Calculated properties

Q: What does r2SCAN meta-GGA give for a V_Pt^0 center (4-fold site) in CaPt2AlSi in P4/nmm (30-atom supercell, elemental reference states)?
A: The formation energy E_f is 1.89 eV.

Q: What does HSE06 hybrid DFT give for a V_In^0 center (site 2 of 3) in In3Ga4AsSb6 in P1 (28-atom supercell, elemental reference states) (remark: doubtful: it includes the strain energy of another functional's geometry)?
A: The formation energy E_f is 3.20 eV.

Task: estimate the r2SCAN meta-GGA result for a V_Pt^0 center (5-fold site) in Ca2Pt3AlGe4 in P-4m2 (30-atom supercell, elemental reference states).
Answer: formation energy E_f 1.87 eV

Q: What does r2SCAN meta-GGA give for a neutral Ag vacancy (next to 6 Ag and 6 Al) in Ag5Al7 in P2/m (24-atom cell, Al-rich)?
A: The formation energy E_f is 0.66 eV.

Q: What does HSE06 hybrid DFT give for a H_i^0 center in Pd5CuAl6 in P2/m (24-atom supercell, elemental reference states) (remark: doubtful: it includes the strain energy of another functional's geometry)?
A: The formation energy E_f is 1.01 eV.

Q: What does rev-vdW-DF2 give for a neutral vanadium antisite on the Nb site in NbVGe2Sb2 in P4mm (24-atom supercell, elemental reference states) (remark: doubtful: it includes the strain energy of another functional's geometry)?
A: The formation energy E_f is 0.50 eV.

Task: estimate the r²SCAN+D3(BJ) result for a Li_i^0 center in ordered Cd0.25Zn0.75S0.75Se0.25 in Amm2 (32-atom supercell, elemental reference states).
Answer: formation energy E_f 0.56 eV

Task: estimate the r2SCAN meta-GGA result for a V_As^0 center (next to 2 Al and 2 Ga) in GaAlBAs3 in Imm2 (54-atom supercell, elemental reference states) (remark: doubtful).
Answer: formation energy E_f 2.64 eV

Q: What does r²SCAN+SOC give for a neutral As vacancy (site 1 of 2) in Sc5TiAs6 in C2/m (36-atom cell, from the pure elements) (remark: doubtful: it includes the strain energy of another functional's geometry)?
A: The formation energy E_f is 3.48 eV.

Q: What does HSE06 hybrid DFT give for a V_Ba^0 center (12-fold site) in Ba3Nb2S7 in I4/mmm (24-atom supercell, elemental reference states) (remark: doubtful: it includes the strain energy of another functional's geometry)?
A: The formation energy E_f is 5.33 eV.

Task: estimate the SevenNet-0 (machine-learned potential) result for a Cd_Zn^0 center in Mg3CdZn2O6 in C222 (24-atom supercell, elemental reference states).
Answer: formation energy E_f 1.10 eV

Q: What does r²SCAN+SOC give for a Zr_In^0 center in Zr2InC in R-3m (52-atom supercell, elemental reference states)?
A: The formation energy E_f is 1.62 eV.

Task: estimate the r²SCAN+D3(BJ) result for a Cd_S^0 center (next to 1 Be) in BeCd3S2Te2 in R3m (32-atom supercell, elemental reference states) (remark: doubtful: it includes the strain energy of another functional's geometry).
Answer: formation energy E_f 4.56 eV

Task: estimate the TM result for a V_Te^0 center (site 7 of 7) in Pb2Cd5Te7 in P1 (28-atom supercell, elemental reference states) (remark: doubtful: it includes the strain energy of another functional's geometry).
Answer: formation energy E_f 2.00 eV

Q: What does HSE06 hybrid DFT give for a neutral Pt-on-Se antisite (site 2 of 2) in Pt3TeSSe4 in P3 (27-atom cell, from the pure elements) (remark: doubtful: it includes the strain energy of another functional's geometry)?
A: The formation energy E_f is 0.63 eV.

Q: What does GGA-PBEsol give for an In_Sb^0 center (site 3 of 4) in ordered In0.4Ga0.6As0.2Sb0.8 in Imm2 (30-atom supercell, elemental reference states)?
A: The formation energy E_f is 1.35 eV.